Calculated properties

ordered Ba₂Zn₀.₂₅Hg₀.₇₅As₀.₅P₁.₅ (P1) by SevenNet-0 (machine-learned potential) (remark: doubtful: it relaxed to a cell whose proportions differ from the given one's by over 8%) → formation energy per atom -0.88 eV atom⁻¹
TiZrSi (I4/mmm) by PET-OMAD-S (machine-learned potential) → formation energy per atom -0.84 eV atom⁻¹
Hg₂MgTe₃ (Imm2) by LAK (remark: doubtful: it includes the strain energy of another functional's geometry) → formation energy per atom -0.32 eV atom⁻¹
Zn₄Cr (I4/m) by HSE06 hybrid DFT (remark: doubtful: it includes the strain energy of another functional's geometry) → formation energy per atom 0.01 eV atom⁻¹
Au₆Pd₂Hf (C2/m) by GGA-PBEsol → formation energy per atom -0.35 eV atom⁻¹
Pt₆Pd₂Ru (Immm) by vdW-DF2 (remark: doubtful) → formation energy per atom 0.01 eV atom⁻¹
TiMnSb (P4/nmm) by HSE06 hybrid DFT (remark: doubtful: it includes the strain energy of another functional's geometry) → formation energy per atom 0.18 eV atom⁻¹
HfRhNiSn (F-43m) by r2SCAN+rVV10 → formation energy per atom -0.64 eV atom⁻¹
Ni₄CaSb₂ (I4/mcm) by r2SCAN meta-GGA → formation energy per atom -0.38 eV atom⁻¹
Sc₂Se₃ (R3̄m) by SevenNet-0+D3(BJ) (machine-learned potential) → formation energy per atom -1.73 eV atom⁻¹
AlPd₆Ba₂Sb (R3̄m) by r2SCAN+SOC (remark: doubtful: it includes the strain energy of another functional's geometry) → formation energy per atom -0.68 eV atom⁻¹
CuCo₅ (P6̄m2) by GGA-PBEsol → formation energy per atom 0.04 eV atom⁻¹
MoTaSe₄ (Cm), freestanding sheet, 1 layer thick by BEEF-vdW (remark: doubtful: it includes the strain energy of another functional's geometry) → formation energy per atom -0.65 eV atom⁻¹
BeCdPb2As4 (I-42m) by r2SCAN meta-GGA → formation energy per atom -0.09 eV atom⁻¹
Ga₃Rh₄Sc (R3̄m) by PET-OMat-S (machine-learned potential) → formation energy per atom -0.82 eV atom⁻¹
Nb₈Na₃K₃P₅O₃₅ (R32) by r2SCAN meta-GGA → formation energy per atom -2.73 eV atom⁻¹
ordered Sr₀.₅Ca₀.₅Mg₂Ag₄ (P4/mmm) by r2SCAN meta-GGA → formation energy per atom -0.23 eV atom⁻¹
Hf₃Sc₂YC₆ (C2/m) by r2SCAN meta-GGA → formation energy per atom -0.73 eV atom⁻¹
ordered Cd₀.₄Zn₀.₆S₀.₄Se₀.₆ (R3m) by DFT-LDA (remark: doubtful: it includes the strain energy of another functional's geometry) → formation energy per atom -0.64 eV atom⁻¹
SnSrO₂ (Pmmn) by r2SCAN meta-GGA → formation energy per atom -2.18 eV atom⁻¹
Ag₇Au₂ (P3̄1m) by PET-OMat-S (machine-learned potential) → formation energy per atom -0.04 eV atom⁻¹
NbGaO₄ (I4₁md) by HSE06 hybrid DFT → formation energy per atom -2.37 eV atom⁻¹
InAu₂Mg₃ (P4/mmm) by GGA-PBEsol → formation energy per atom -0.44 eV atom⁻¹
AgPd3Zn2Si4 (C2) by r2SCAN meta-GGA → formation energy per atom -0.20 eV atom⁻¹